[r2SCAN] hexagonal Y₈FeIn₃ (P6₃mc): Fe magnetic moment = 2.48 Bohr magnetons
[r2SCAN] VMn6Ge (P4/mmm): V magnetic moment = -2.13 Bohr magnetons, Ge magnetic moment = -0.14 Bohr magnetons
[r2SCAN] monoclinic Rb₂Tl₃OsO₆ (C2/m): Os magnetic moment = 0.45 Bohr magnetons
[r2SCAN+U] monoclinic Rb₂NpCl₈ (C2/m): Np magnetic moment = 2.87 Bohr magnetons
[r2SCAN+U] monoclinic Ni₃Cr(PO₄)₄ (Pm): Cr magnetic moment = 1.92 Bohr magnetons
[r2SCAN] tetragonal MnNi₆Rh (P4/mmm): Mn magnetic moment = 3.65 Bohr magnetons, Rh magnetic moment = 0.97 Bohr magnetons
[r2SCAN+rVV10] monoclinic RbGdP₂Se₆ (P2₁): Gd magnetic moment = 7.02 Bohr magnetons
[r2SCAN] tetragonal NiRhCu₄ (P4/mmm): Ni magnetic moment = 0.15 Bohr magnetons, Rh magnetic moment = 0.61 Bohr magnetons
[r2SCAN] tetragonal CaY (P4/nmm): Y magnetic moment = 0.25 Bohr magnetons
[r2SCAN] monoclinic V₂Pd₈Cu (C2/m): V magnetic moment = 1.54 Bohr magnetons
[r2SCAN+U] CeTiSbO6 (P312): Ce magnetic moment = 0.96 Bohr magnetons
[r2SCAN] tetragonal Ti₂MnNiRh₂Al₂ (P4̄m2): Ti magnetic moment = 0.05 Bohr magnetons, Mn magnetic moment = -0.16 Bohr magnetons, Ni magnetic moment = 0.23 Bohr magnetons
[r2SCAN] triclinic Rb₃RuF₆ (P1̄): Ru magnetic moment = 0.64 Bohr magnetons
[r2SCAN] tetragonal La₂Rh₃PdAs₄ (P4̄m2): Pd magnetic moment = 0.03 Bohr magnetons
[r2SCAN+U] Cd2NiPaO6 (C2/m): Ni magnetic moment = 1.01 Bohr magnetons
[r2SCAN] orthorhombic ScTi₂In (Cmcm): Sc magnetic moment = 0.33 Bohr magnetons, Ti magnetic moment = 1.29 Bohr magnetons, In magnetic moment = -0.09 Bohr magnetons